DFT results

Q: What does DFT (r2SCAN) give for Mg on B's site in BN in F-43m (charge -1, atom: B with 4 N at 1.50 to 1.59 Å, 2.6 Å from the defect)?
A: The ground-state q<sub>Bader</sub>(B) is 2.20 e and the Δq<sub>Bader</sub>(B) relative to the pristine bulk is 0.01 e.

Task: estimate the r²SCAN on r²SCAN+rVV10 geometries result for a B atom (bonded to 3 H, and to O of the surface) of intact adsorbed BH3 on amorphous SiO2 with 4.1 OH per nm² (coverage 0.69 per nm²) (remark: one small patch, and a learned potential made the glass; the surface is metastable, as it has a lower form; at best metastable, as a reacted form is lower).
Answer: ground-state partial charge on B from Bader analysis 1.88 e, final-state partial charge on B from Bader analysis, including the charge of the core hole 0.23 e and number of electrons gained by the adsorbate on core-hole formation from Bader analysis, which overestimates the charge transfer 0.33

Q: What does r²SCAN on r²SCAN+rVV10 geometries give for a B atom (in BCl; bonded to Cl, and to 4 Mo of the surface) of reacted BCl3 (split into BCl (on Mo) and 2 × Cl (on Mo)) on bare Mo(110) (coverage 0.89 per nm²) (remark: other products may be lower)?
A: The ground-state partial charge on B from Bader analysis is 0.12 e, the final-state partial charge on B from Bader analysis, including the charge of the core hole is -0.73 e and the number of electrons gained by the adsorbate on core-hole formation from Bader analysis, which overestimates the charge transfer is 1.39.

Task: estimate the DFT (r2SCAN) result for B_Ga at the PSF on the (11-20) plane in gallium nitride (GaN) in P6<sub>3</sub>mc, no. 186 (R = 1/2[1-101], q = 0).
Answer: Q<sub>Bader</sub>(B), site nearest the fault plane 2.17 e, nearest-neighbor distance of B on the site nearest the fault plane 1.634 Å, Q<sub>Bader</sub>(B), far from the fault 2.19 e, distance between B and its closest neighboring atom, far from the fault 1.662 Å and relaxation volume far from the fault -13.3 Å^3